First-principles data

crystal & symmetry & theory & energy relative to the composition-weighted average of Hg4S3Se and Hg4S3Te in their Pmn21 forms [meV per atom] \\
\hline
Hg8S6TeSe & Pm & optB88-vdW & 1.617 \\